{"formula": "trigonal BrClH2O2V2", "sg": "P3m1, No. 156", "xc": "r2SCAN+U+rVV10", "⟨q_Bader⟩(V) [e]": 1.48, "⟨q_Bader⟩(O) [e]": -1.34, "⟨q_Bader⟩(H) [e]": 0.58, "⟨q_Bader⟩(Br) [e]": -0.70, "⟨q_Bader⟩(Cl) [e]": -0.75}
{"formula": "rhombohedral K4CdBr6 (potassium cadmium bromide)", "sg": "R-3c, No. 167", "xc": "r2SCAN+rVV10", "⟨q_Bader⟩(K) [e]": 0.85, "⟨q_Bader⟩(Cd) [e]": 1.06, "⟨q_Bader⟩(Br) [e]": -0.74}
{"formula": "C10H8Br2Cl2CuN2", "sg": "P21/c", "xc": "r2SCAN+rVV10", "⟨q_Bader⟩(N) [e]": -1.32, "⟨q_Bader⟩(H) [e]": 0.12, "⟨q_Bader⟩(Cu) [e]": 0.96, "⟨q_Bader⟩(C) [e]": 0.23, "⟨q_Bader⟩(Br) [e]": -0.57, "⟨q_Bader⟩(Cl) [e]": -0.22}
{"formula": "monoclinic Ca2O6SbSc", "sg": "P21/m, No. 11", "xc": "r2SCAN", "⟨q_Bader⟩(Ca) [e]": 1.60, "⟨q_Bader⟩(Sc) [e]": 2.10, "⟨q_Bader⟩(Sb) [e]": 3.05, "⟨q_Bader⟩(O) [e]": -1.39}
{"formula": "RbPdPS4", "sg": "I4/mcm", "xc": "r2SCAN+rVV10", "⟨q_Bader⟩(Rb) [e]": 0.84, "⟨q_Bader⟩(Pd) [e]": 0.39, "⟨q_Bader⟩(P) [e]": 1.52, "⟨q_Bader⟩(S) [e]": -0.69}
{"formula": "rhombohedral As3Ba8I4Rh", "sg": "R-3m, No. 166", "xc": "r2SCAN+rVV10", "⟨q_Bader⟩(Ba) [e]": 1.31, "⟨q_Bader⟩(Rh) [e]": -1.62, "⟨q_Bader⟩(As) [e]": -1.85, "⟨q_Bader⟩(I) [e]": -0.82}
{"formula": "monoclinic C14H18O4", "sg": "P21, No. 4", "xc": "r2SCAN+rVV10", "⟨q_Bader⟩(C) [e]": 0.28, "⟨q_Bader⟩(H) [e]": 0.05, "⟨q_Bader⟩(O) [e]": -1.18}
{"formula": "monoclinic Y2Ti2O7 (yttrium titanium oxide)", "sg": "P21, No. 4", "xc": "r2SCAN", "⟨q_Bader⟩(Y) [e]": 2.27, "⟨q_Bader⟩(Ti) [e]": 2.31, "⟨q_Bader⟩(O) [e]": -1.31}
{"formula": "CsRb4F5", "sg": "C2/m", "xc": "r2SCAN", "⟨q_Bader⟩(Cs) [e]": 0.89, "⟨q_Bader⟩(Rb) [e]": 0.88, "⟨q_Bader⟩(F) [e]": -0.88}
{"formula": "tetragonal Ba2CdO7Si2", "sg": "P-421m, No. 113", "xc": "r2SCAN", "⟨q_Bader⟩(Ba) [e]": 1.65, "⟨q_Bader⟩(Cd) [e]": 1.31, "⟨q_Bader⟩(Si) [e]": 3.30, "⟨q_Bader⟩(O) [e]": -1.60}
{"formula": "monoclinic Sc4FeAg intermetallic", "sg": "C2/c, No. 15", "xc": "r2SCAN", "⟨q_Bader⟩(Sc) [e]": 1.18, "⟨q_Bader⟩(Fe) [e]": -2.42, "⟨q_Bader⟩(Ag) [e]": -2.30}
{"formula": "Ag3Sc3ZrSe8", "sg": "R-3m", "xc": "r2SCAN", "⟨q_Bader⟩(Ag) [e]": 0.47, "⟨q_Bader⟩(Sc) [e]": 1.80, "⟨q_Bader⟩(Zr) [e]": 2.09, "⟨q_Bader⟩(Se) [e]": -1.11}
{"formula": "Ni6PdAl", "sg": "P4/mmm", "xc": "r2SCAN", "⟨q_Bader⟩(Ni) [e]": -0.28, "⟨q_Bader⟩(Pd) [e]": -0.37, "⟨q_Bader⟩(Al) [e]": 2.05}
{"formula": "orthorhombic BaNi4As2 (barium nickel arsenide)", "sg": "Cmmm, No. 65", "xc": "r2SCAN", "⟨q_Bader⟩(Ba) [e]": 1.30, "⟨q_Bader⟩(Ni) [e]": 0.02, "⟨q_Bader⟩(As) [e]": -0.69}
{"formula": "PdPt4Zn5", "sg": "P4/mmm", "xc": "r2SCAN", "⟨q_Bader⟩(Pd) [e]": -0.45, "⟨q_Bader⟩(Pt) [e]": -0.68, "⟨q_Bader⟩(Zn) [e]": 0.63}
{"formula": "CrTa2Se6", "sg": "C2/m", "xc": "r2SCAN+rVV10", "⟨q_Bader⟩(Cr) [e]": 1.21, "⟨q_Bader⟩(Ta) [e]": 1.83, "⟨q_Bader⟩(Se) [e]": -0.81}
{"formula": "PdPtCuZn", "sg": "F-43m", "xc": "r2SCAN", "⟨q_Bader⟩(Pd) [e]": -0.24, "⟨q_Bader⟩(Pt) [e]": -0.68, "⟨q_Bader⟩(Cu) [e]": 0.31, "⟨q_Bader⟩(Zn) [e]": 0.61}
{"formula": "Y2RhIrAl", "sg": "Imm2", "xc": "r2SCAN", "⟨q_Bader⟩(Y) [e]": 1.67, "⟨q_Bader⟩(Rh) [e]": -2.06, "⟨q_Bader⟩(Ir) [e]": -2.68, "⟨q_Bader⟩(Al) [e]": 1.41}
{"formula": "tetragonal Zr4RhPd intermetallic", "sg": "P4/mcc, No. 124", "xc": "r2SCAN", "⟨q_Bader⟩(Zr) [e]": 0.89, "⟨q_Bader⟩(Rh) [e]": -1.94, "⟨q_Bader⟩(Pd) [e]": -1.63}
{"formula": "orthorhombic Sm3FeO6 (samarium iron oxide)", "sg": "Cmc21, No. 36", "xc": "r2SCAN+U", "⟨q_Bader⟩(Sm) [e]": 2.19, "⟨q_Bader⟩(Fe) [e]": 1.73, "⟨q_Bader⟩(O) [e]": -1.38}
{"formula": "monoclinic TiAu8Zn2 intermetallic", "sg": "C2/m, No. 12", "xc": "r2SCAN", "⟨q_Bader⟩(Ti) [e]": 1.60, "⟨q_Bader⟩(Au) [e]": -0.37, "⟨q_Bader⟩(Zn) [e]": 0.66}
{"formula": "tetragonal Ti2In5 intermetallic", "sg": "P4/mbm, No. 127", "xc": "r2SCAN", "⟨q_Bader⟩(Ti) [e]": 1.03, "⟨q_Bader⟩(In) [e]": -0.41}
{"formula": "monoclinic C6H8ClCuN2", "sg": "C2/c, No. 15", "xc": "r2SCAN+rVV10", "⟨q_Bader⟩(N) [e]": -1.30, "⟨q_Bader⟩(H) [e]": 0.07, "⟨q_Bader⟩(Cu) [e]": 0.74, "⟨q_Bader⟩(C) [e]": 0.33, "⟨q_Bader⟩(Cl) [e]": -0.70}
{"formula": "monoclinic Sc5Se6 (scandium selenide)", "sg": "C2/m, No. 12", "xc": "r2SCAN", "⟨q_Bader⟩(Sc) [e]": 1.67, "⟨q_Bader⟩(Se) [e]": -1.39}
{"formula": "cubic CoRhAs (cobalt rhodium arsenide)", "sg": "F-43m, No. 216", "xc": "r2SCAN", "⟨q_Bader⟩(Co) [e]": 0.32, "⟨q_Bader⟩(Rh) [e]": -0.26, "⟨q_Bader⟩(As) [e]": -0.06}
{"formula": "tetragonal Mn7Pd9 intermetallic", "sg": "I4/mmm, No. 139", "xc": "r2SCAN", "⟨q_Bader⟩(Mn) [e]": 0.82, "⟨q_Bader⟩(Pd) [e]": -0.64}
{"formula": "tetragonal FeCoPdPt intermetallic", "sg": "I-4m2, No. 119", "xc": "r2SCAN", "⟨q_Bader⟩(Fe) [e]": 0.79, "⟨q_Bader⟩(Co) [e]": 0.43, "⟨q_Bader⟩(Pd) [e]": -0.37, "⟨q_Bader⟩(Pt) [e]": -0.84}
{"formula": "hexagonal ScRh6P4 (scandium rhodium phosphide)", "sg": "P-6, No. 174", "xc": "r2SCAN", "⟨q_Bader⟩(Sc) [e]": 1.70, "⟨q_Bader⟩(Rh) [e]": -0.18, "⟨q_Bader⟩(P) [e]": -0.16}
{"formula": "tetragonal Ag5Zn4Sn intermetallic", "sg": "P4/mmm, No. 123", "xc": "r2SCAN", "⟨q_Bader⟩(Ag) [e]": -0.25, "⟨q_Bader⟩(Zn) [e]": 0.30, "⟨q_Bader⟩(Sn) [e]": 0.06}
{"formula": "orthorhombic Sr3Rh2Ge7 (strontium rhodium germanide)", "sg": "Cmmm, No. 65", "xc": "r2SCAN", "⟨q_Bader⟩(Sr) [e]": 1.35, "⟨q_Bader⟩(Rh) [e]": -0.88, "⟨q_Bader⟩(Ge) [e]": -0.33}
{"formula": "orthorhombic Hf3NiCu2 intermetallic", "sg": "Cmmm, No. 65", "xc": "r2SCAN", "⟨q_Bader⟩(Hf) [e]": 1.33, "⟨q_Bader⟩(Ni) [e]": -1.56, "⟨q_Bader⟩(Cu) [e]": -1.21}
{"formula": "monoclinic AsPSr3", "sg": "C2/c, No. 15", "xc": "r2SCAN+rVV10", "⟨q_Bader⟩(Sr) [e]": 1.39, "⟨q_Bader⟩(As) [e]": -2.06, "⟨q_Bader⟩(P) [e]": -2.10}